First-principles data

1. a-In-Ga-O (cation ratio In:Ga = 1:5), O atom (bonded to 1 In and 2 Ga; 3.08 Å from the defect) at an O vacancy with two H 4.2 and 7.2 Å away (charge +2; as one H on metal and a hydroxyl; the missing O was bonded to 3 Ga; the metals nearest to the vacant site are Ga at 1.9 Å, Ga at 2.2 Å, Ga at 2.3 Å, Ga at 3.0 Å and Ga at 3.0 Å): r2SCAN (remark: such values missed their lab check; a learned potential made the glass) electric quadrupole coupling constant C_Q of the O-17 nucleus 6.74 MHz, asymmetry parameter η of the electric field gradient tensor 0.46
2. a-In-Zn-O (cation ratio In:Zn = 2:1), O atom (neighbours In at 2.09 Å (which has 6 O), In at 2.14 Å (5 O), In at 2.22 Å (5 O); 2.62 Å from the defect) at interstitial H (charge -1; as H on metal; nearest metals Zn at 1.7 Å, In at 2.0 Å, Zn at 2.5 Å, In at 3.1 Å and In at 3.3 Å): LAK on r2SCAN geometries (remark: such values missed their lab check; a learned potential made the glass; usually not the lowest form at this charge; includes a lasting rearrangement of the glass) electric quadrupole coupling constant C_Q of the O-17 nucleus 3.86 MHz, asymmetry parameter η of the electric field gradient tensor 0.23
3. a-In-Zn-O (cation ratio In:Zn = 1:5), O atom (bonded to 2 In and 2 Zn; 2.97 Å from the defect) at an O vacancy holding two H (charge +2; as one H on metal and a hydroxyl; the missing O was bonded to 4 Zn; nearest metals Zn at 1.9 Å, Zn at 2.0 Å, Zn at 2.2 Å, Zn at 2.4 Å and Zn at 2.7 Å): LAK on r2SCAN geometries (remark: such values missed their lab check; a learned potential made the glass) electric quadrupole coupling constant C_Q of the O-17 nucleus 2.57 MHz
4. a-InGaZnO (In:Ga:Zn = 2:1:1), O atom (bonded to 1 In, 1 Ga and 2 Zn; 3.71 Å from the defect) at interstitial H (charge -1; as a hydroxyl; nearest metals Ga at 2.2 Å, Zn at 2.3 Å, In at 2.4 Å, In at 3.0 Å and In at 3.0 Å): HSE06 on r2SCAN geometries (remark: such values missed their lab check; a learned potential made the glass; it may ionize in a larger cell; metals trap two of the electrons, and in HSE06 such forms are almost never as stable as charge +1) electric quadrupole coupling constant C_Q of the O-17 nucleus 3.16 MHz
5. a-Ga-Zn-O (cation ratio Ga:Zn = 2:1), O atom (bonded to 3 Ga; 3.51 Å from the defect) at an O vacancy holding one H (charge -1; as H on metal; the missing O was bonded to 3 Ga; nearest metals Ga at 1.7 Å, Ga at 1.8 Å, Ga at 2.2 Å, Zn at 2.9 Å and Ga at 3.1 Å): r2SCAN (remark: such values missed their lab check; a learned potential made the glass; metals trap two of the electrons) electric quadrupole coupling constant C_Q of the O-17 nucleus 5.89 MHz, asymmetry parameter η of the electric field gradient tensor 0.13
6. a-Ga-Zn-O (cation ratio Ga:Zn = 5:1), O atom (bonded to 3 Ga; 3.74 Å from the defect) at an O vacancy (charge +2; the missing O was bonded to 3 Ga; nearest metals Ga at 1.9 Å, Ga at 2.2 Å, Ga at 2.3 Å, Ga at 3.0 Å and Ga at 3.5 Å): HSE06 on r2SCAN geometries (remark: such values missed their lab check; a learned potential made the glass) electric quadrupole coupling constant C_Q of the O-17 nucleus 3.71 MHz
7. amorphous Ga-Zn oxide (Ga:Zn = 1:1), O atom (bonded to 2 Ga and 2 Zn; 3.14 Å from the defect) at interstitial H (charge -1; as H on metal; nearest metals Zn at 1.7 Å, Zn at 1.7 Å, Ga at 2.6 Å, Ga at 3.0 Å and Zn at 3.4 Å): r2SCAN (remark: such values missed their lab check; a learned potential made the glass; the structure isn't a minimum in HSE06; usually not the lowest form at this charge) electric quadrupole coupling constant C_Q of the O-17 nucleus -3.58 MHz, asymmetry parameter η of the electric field gradient tensor 0.75
8. amorphous In-Zn oxide (In:Zn = 1:1), O atom (bonded to 4 Zn; 2.88 Å from the defect) at an O vacancy holding two H (charge 0; as two H on metals; the missing O was bonded to 3 In; nearest metals In at 1.9 Å, In at 2.3 Å, In at 2.4 Å, Zn at 3.2 Å and Zn at 3.3 Å): r2SCAN (remark: such values missed their lab check; a learned potential made the glass; includes a lasting rearrangement of the glass) electric quadrupole coupling constant C_Q of the O-17 nucleus 2.94 MHz, asymmetry parameter η of the electric field gradient tensor 0.47